First-principles data

Compound	Symmetry	System	Theory	Remark	Result
gallium nitride	-	pair made of As substituting for N and interstitial H (As(N)–Hᵢ), charge 0, spin 1/2, about Cs symmetry, nucleus: N with 4 Ga at 1.90 to 1.96 Å, 1.96 Å from the atom with the most spin, mean of 2 alike	hybrid DFT (HSE06)	this charge is never the stable one	¹⁴N isotropic hyperfine coupling constant 28.4 MHz; ¹⁴N anisotropic hyperfine constant b (A∥ = a + 2b) 3.02 MHz; Voronoi spin population of the atom 0.067 electrons; s-projected spin magnetization within the atom's PAW sphere 0.009 electrons; atomic p spin population ρ_p (PAW sphere) 0.038 electrons
aluminum nitride	-	Tc substituting for Al (TcAl), charge +2, spin 1, about C3v symmetry, nucleus: N with 4 Al at 1.87 to 1.90 Å, 3.7 Å from the atom with the most spin, mean of 6 alike	hybrid DFT (HSE06)	-	¹⁴N isotropic hyperfine coupling constant 0.41 MHz; ¹⁴N anisotropic hyperfine constant b (A∥ = a + 2b) 0.14 MHz; ¹⁴N quadrupole coupling constant e²qQ/h 0.05 MHz; Voronoi spin population of the atom 0.004 electrons; atomic p spin population ρ_p (PAW sphere) 0.002 electrons
c-boron nitride	-	pair made of C substituting for B and Mg substituting for B (CB–MgB), charge -1, spin 1/2, about C1 symmetry, nucleus: N with 3 B at 1.49 to 1.50 Å, 2.09 Å from the atom with the most spin	hybrid DFT (HSE06)	this charge is never the stable one	¹⁴N isotropic hyperfine coupling constant 72.8 MHz; ¹⁴N anisotropic hyperfine constant b (A∥ = a + 2b) 9.98 MHz; ¹⁴N quadrupole coupling constant e²qQ/h -1.68 MHz; asymmetry parameter of the electric-field-gradient (EFG) tensor 0.06; Voronoi spin population of the atom 0.179 electrons; s-projected spin magnetization within the atom's PAW sphere 0.025 electrons
beta-silicon nitride	-	pair made of Hf substituting for Si and Hf substituting for Si (HfSi–HfSi), charge -1, spin 1/2, about C1 symmetry, nucleus: N with 2 Si at 1.67 to 1.68 Å and 1 Hf at 2.02 Å, 2.02 Å from the atom with the most spin	DD-PBE0 on HSE06 geometries	-	¹⁴N isotropic hyperfine coupling constant 8.21 MHz; ¹⁴N anisotropic hyperfine constant b (A∥ = a + 2b) 1.90 MHz; ¹⁴N quadrupole coupling constant e²qQ/h 1.45 MHz; Voronoi spin population of the atom 0.058 electrons
bixbyite In2O3	Ia-3	N on O's site next to Sn on In's site, charge +1, spin 1/2, on the In site with 6 O at a mean 2.18 Å, about C1 symmetry, nucleus: N with 1 Sn at 2.12 Å and 3 In at 2.17 to 2.51 Å, part of the defect and with the most spin	DD-PBE0 on HSE06 geometries	-	¹⁴N isotropic hyperfine coupling constant 23.7 MHz; ¹⁴N anisotropic hyperfine constant b (A∥ = a + 2b) 36.7 MHz; ¹⁴N quadrupole coupling constant e²qQ/h 5.01 MHz; Voronoi spin population of the atom 0.830 electrons